First-principles data

Compound; Symmetry; Case; Functional; Remark; Result
Sr2Au3Zn4Al; C222; gallium-for-zinc substitution (Ga_Zn) (site 2 of 3), substituted fraction x = 1/12; r²SCAN; -; density of states within about 0.4 eV of the Fermi level 0.420 states/eV per atom
ScFe4Si2(001); P4_2/mnm; 7.4 Å slab; HISS; -; magnetic moment 1.63 μB/atom
BaLaBi(100); I4/mmm; 9.9 Å slab; MS-PBEl; doubtful: it includes the strain energy of another functional's geometry; surface energy 0.54 J/m2
Mg2CdZn5O8; P3m1; -; GGA-PBEsol; -; "calculated widest gap near the Fermi level 0.313 eV; calculated gap between filled and empty levels 0.313 eV"